## YAG (Al₅Y₃O₁₂), Fe-on-Y substitution, with the pure elements as reservoirs
DFT-HSE06 results
remark: a hybrid suits this metal reservoir poorly; not checked against measurements
defect formation energy of the -2 charge state for EF at the valence band edge: 15.93 eV

## Zn₃MgSe₄ (#215), Er-on-Mg substitution, an ordered alloy, in the growth that favours it most, with chemical potentials relative to the elements of -2.82 eV for Er and -1.24 eV for Mg
r2SCAN with HSE06 band edges + a hydrogenic model with r2SCAN's band mass results
remark: the guest's 4f shell is frozen; not checked against measurements
defect formation energy of the 0 charge state for EF at the valence band edge: 2.05 eV

## ZrSiO₄ (#141), Ag-on-Si substitution, with the pure elements as reservoirs
DFT-HSE06 results
remark: not checked against measurements
defect formation energy of the -3 charge state for EF at the valence band edge: 21.87 eV

## hexagonal La₂O₃ (#164), Co in an interstitial position, with the pure elements as reservoirs
DFT-HSE06 results
remark: a lower state may be missing; a hybrid suits this metal reservoir poorly; not checked against measurements
defect formation energy of the 0 charge state for EF at the valence band edge: 3.44 eV
defect formation energy of the -1 charge state for EF at the valence band edge: 7.80 eV
defect formation energy of the -3 charge state for EF at the valence band edge: 17.73 eV

## AlGa₃P₄ (#215), Y-on-Ga substitution, an ordered alloy, in the growth that favours it most, with chemical potentials relative to the elements of -2.7 eV for Y and 0 eV for Ga
r2SCAN with HSE06 band edges results
remark: not converged with the cell's size; the defect may not keep this charge in a larger cell; not checked against measurements
defect formation energy of the +1 charge state for EF at the valence band edge: 3.00 eV
defect formation energy of the -1 charge state for EF at the valence band edge: 5.01 eV
defect formation energy of the -2 charge state for EF at the valence band edge: 7.79 eV

## MgZn7Se8 (F-43m), P on Mg's site, an ordered alloy, in the growth that favours it most, with chemical potentials relative to the elements of 0 eV for P and -2.59 eV for Mg
r2SCAN with HSE06 band edges results
remark: an unsure finite-size correction; not checked against measurements
defect formation energy of the +3 charge state for EF at the valence band edge: 0.03 eV

## Pb2ZrTiO6 (R3m), P on O's site, on the 9b site with 1 Zr + 1 Ti + 1 Pb neighbours at a mean 2.19 Å, with the pure elements as reservoirs
DFT-HSE06 results
remark: not checked against measurements
defect formation energy of the +3 charge state for EF at the valence band edge: -1.27 eV
defect formation energy of the -1 charge state for EF at the valence band edge: 8.20 eV

## Al₃InP₄ (#215), W-on-In substitution, an ordered alloy, in the growth that favours it most, with chemical potentials relative to the elements of -0.43 eV for W and -0.35 eV for In
r2SCAN with HSE06 band edges results
remark: the defect may not keep this charge in a larger cell; not checked against measurements
defect formation energy of the +3 charge state for EF at the valence band edge: 1.65 eV